Computed values

ordered Cs₁.₅K₀.₅AgSb [Pm] by r2SCAN -> E_form -0.50 eV atom⁻¹
lanthanum copper oxide (La₄Cu₂O) [I4/mmm] by WC -> E_form -0.83 eV atom⁻¹
Ti₂SiAsTe₂ [P-4m2] by SCAN+rVV10 -> E_form -0.68 eV atom⁻¹
Sn₂Ge₄SeTe₅ [P3m1] by LDA (remark: doubtful: it includes the strain energy of another functional's geometry) -> E_form -0.17 eV atom⁻¹
KTlCu2Br4 [I222] by LDA -> E_form -0.97 eV atom⁻¹
Hf₂CB [I4₁/amd] by TM -> E_form -0.77 eV atom⁻¹
SnZr₃STe₇ [P3m1] by rev-vdW-DF2 -> E_form -0.87 eV atom⁻¹
ordered Li₂SiSe₀.₅S₂.₅ [P1] by HSE06 -> E_form -1.14 eV atom⁻¹
beryllium telluride (BeTe) [P4₂/mnm] by PET-MAD-S 1.6 (machine-learned potential) -> E_form -0.40 eV atom⁻¹
intermetallic ScHfPtZn [P4mm] by PBEsol -> E_form -0.72 eV atom⁻¹
ordered TaW₀.₅Mo₀.₅N₂ [Amm2] by PBEsol -> E_form -0.87 eV atom⁻¹
barium scandium ruthenium oxide (Ba₂ScRuO₆) [Fm-3m] by HSE06 (remark: not the ground state) -> E_form -2.58 eV atom⁻¹
MgHg7SSe7 [P3m1] by r2SCAN+rVV10 -> E_form -0.37 eV atom⁻¹
intermetallic AuCu₄In₃ [Pmm2] by optB86b-vdW (remark: doubtful: it includes the strain energy of another functional's geometry) -> E_form 0.08 eV atom⁻¹
Pb₄Sb₂O [I4/mmm] by PBEsol -> E_form -0.23 eV atom⁻¹
Heusler TiFe₂Ga by MS2 -> E_form -0.40 eV atom⁻¹
InGa₂N₂As [Imm2] by MS-PBEl -> E_form 0.02 eV atom⁻¹
cesium potassium indium chloride (CsK₂InCl₄) [P2/m] by LDA -> E_form -1.80 eV atom⁻¹
CsBiSeS [Cm] by PET-OMAD-S (machine-learned potential) -> E_form -0.79 eV atom⁻¹
InGa2Zn [Pmmm] by r2SCAN+SOC (remark: doubtful: it includes the strain energy of another functional's geometry) -> E_form 0.09 eV atom⁻¹
intermetallic BaAl₂Ga₂ [I4/mmm] by rev-vdW-DF2 -> E_form -0.43 eV atom⁻¹
magnesium bismuth oxide (Mg₂Bi₂O₇) [C2/m] by SCAN+rVV10 -> E_form -1.51 eV atom⁻¹
rubidium potassium aluminum fluoride (RbKAlF₅) [Pmmm] by r2SCAN+D3(BJ)-ATM -> E_form -3.54 eV atom⁻¹
TaNbMoSi6 [P2] by BEEF-vdW -> E_form -0.47 eV atom⁻¹
intermetallic NbMo₃ [Fm-3m] by PBEsol+SOC -> E_form -0.08 eV atom⁻¹
NiP2 [P21/c] by r2SCAN -> E_form -0.33 eV atom⁻¹; vs lab value: NiP2 (C2/c): formation enthalpy = -40 kcal/mol (298 K)
scheelite-type CaWO₄ by revTPSS (remark: doubtful: it includes the strain energy of another functional's geometry) -> E_form -2.56 eV atom⁻¹; vs lab value: formation enthalpy = -1645.2 kJ/mol, or -2.8418 eV/atom (scheelite, 298 K)
intermetallic Ni₆InSn [P-6m2] by MACE-MPA-0 (machine-learned potential) -> E_form -0.13 eV atom⁻¹
half-Heusler NbFeBi [F-43m] by LDA -> E_form -0.11 eV atom⁻¹
potassium gold copper selenide (K₂AuCuSe₂) [C2/m] by LDA -> E_form -0.66 eV atom⁻¹
SbPSSe₂ [Cm] by LDA -> E_form -0.13 eV atom⁻¹
MgAgZn4Al6 [C2/m] by PBEsol -> E_form 0.02 eV atom⁻¹